Calculated properties

With DFT-LDA, we obtain for Al2CuNi (P4/mmm) a density of states N(E) averaged over approximately EF ± 0.2 eV of 0.220 states/eV per atom and a mean Fermi velocity ⟨vF⟩ of 9.447 10⁵ m/s.